First-principles data

- (0 1 0)-oriented ordered Cd0.6Zn0.4Se0.8Te0.2 surface [Cm], film thickness 6.5 Å: GGA-PBE surface energy σ 0.3 J m-2
- lanthanum yttriate (LaYO3) [C2/m], (0 0 1) surface plane, film thickness 11.4 Å: LDA surface energy σ 0.9 J m-2
- (0 0 1)-oriented rock-salt scandium monobismuthide surface, film thickness 8.9 Å: PET-OMat-S (machine-learned potential) surface energy σ 0.5 J m-2
- Li3SbO4 [I4/mmm], (100) surface, 10.4 Å film: r²SCAN surface energy σ 0.7 J m-2
- RhCoAl2 [P4/mmm], (110) surface, 8.3 Å film: WC (remark: doubtful: it includes the strain energy of another functional's geometry) surface energy σ 2.3 J m-2
- (11-20)-oriented ZnAl3C3 surface [R3m], film thickness 8.4 Å: PET-OMat-S (machine-learned potential) surface energy σ 1.7 J m-2
- (1 1 0)-oriented chalcopyrite silver indium disulfide surface, film thickness 6.2 Å: GGA-PBEsol surface energy σ 0.4 J m-2
- (11-20)-oriented rhombohedral germanium(II) selenide surface, film thickness 15.7 Å: SevenNet-0 (machine-learned potential) surface energy σ 0.2 J m-2
- (11-20)-oriented ordered Hg0.5Zn0.5S surface [P3m1], film thickness 5.9 Å: GGA-PBE (remark: doubtful: it includes the strain energy of another functional's geometry) surface energy σ 0.3 J m-2
- (10-10)-oriented wurtzite aluminum monophosphide surface [P63mc], film thickness 16.8 Å: r²SCAN (remark: doubtful: it includes the strain energy of another functional's geometry) surface energy σ 0.9 J m-2
- TaReSi4 [C2/m], (100) surface, 11.9 Å film: GGA-PBE surface energy σ 2.0 J m-2
- (11-20)-oriented hexagonal hafnium diboride surface, film thickness 6.3 Å: LDA (remark: doubtful: it includes the strain energy of another functional's geometry) surface energy σ 4.1 J m-2
- matlockite-type BaFCl [P4/nmm], (100) surface, 10.9 Å film: GGA-PBEsol surface energy σ 0.5 J m-2
- (0 1 0)-oriented ordered PbZr0.5Ti0.5O3 surface [Amm2], film thickness 12.0 Å: GGA-PBE surface energy σ 0.6 J m-2
- (0001)-oriented hexagonal lanthanum sesquioxide surface [P-3m1], film thickness 18.1 Å: GGA-PBEsol surface energy σ 0.8 J m-2
- (11-20)-oriented Mg3O2Se surface [P-3m1], film thickness 6.6 Å: SevenNet-l3i5 (machine-learned potential) surface energy σ 0.4 J m-2